{"compound": "rubidium calcium tungsten oxide Rb2Ca2W3O12", "space_group": "P212121", "method": "r2SCAN meta-GGA", "ε_s": 6.8}
{"compound": "HfO(C4O4)", "space_group": "P4/m", "method": "r²SCAN+rVV10", "ε_s": 23.8}
{"compound": "ordered Zr0.5Ti0.5O2", "space_group": "Pc", "method": "r2SCAN meta-GGA", "ε_s": 56.3, "experiment": "Zr0.5Ti0.5O2 (Pbcn): static permittivity 42 (microwave range)"}
{"compound": "Rb2LiYF6", "space_group": "Fm-3m", "method": "r2SCAN meta-GGA", "ε_s": 8.5}
{"compound": "tetragonal perovskite RbCaF3", "method": "HSE06 hybrid DFT", "ε_s": 10.2}
{"compound": "beta-TeO2", "method": "r²SCAN+D4", "ε_s": 16.1, "experiment": "TeO2 (P41212): static permittivity 23.44 (single crystal)"}
{"compound": "Zn(OH)F", "space_group": "Cc", "method": "r2SCAN meta-GGA", "ε_s": 4.8}
{"compound": "TaNS", "space_group": "Pmmn", "method": "r²SCAN+rVV10", "ε_s": 44.0}
{"compound": "LiBeF3", "space_group": "R-3", "method": "r²SCAN+rVV10", "ε_s": 3.0}
{"compound": "cesium lutetium fluoride Cs2LuF5", "space_group": "Amm2", "method": "r2SCAN meta-GGA", "ε_s": 8.1}
{"compound": "cesium lanthanum tungsten oxide CsLaW2O8", "space_group": "P-3m1", "method": "r2SCAN meta-GGA", "ε_s": 6.7}
{"compound": "sodium hafnium fluoride Na5Hf2F13", "space_group": "C2/m", "method": "r2SCAN meta-GGA", "ε_s": 6.4}